Crystal	Space group	Case	Functional	Result
IrCuGaAl	Cmme	-	vdW-DF3-opt1	calculated band gap 0.00 eV
Zn5Hg3S8	P3m1	-	Stillinger-Weber (force field)	C44 22.09 GPa; Poisson's ratio (Hill) 0.356; polycrystalline longitudinal elastic wave velocity vl 4.651 km s⁻¹; vt (polycrystal) 2.200 km s⁻¹; θD^el 264.3 K
TaHfMo4	P-3m1	-	r2SCAN	product of resistivity and electron mean free path along the c direction 7.856 10⁻¹⁶ Ω m²
MoPt3Al2	P4/mmm	with the lattice vectors of MoRh3Al2	rSCAN	mean density of states in a window of roughly ±0.2 eV centred on EF 0.590 states/eV per atom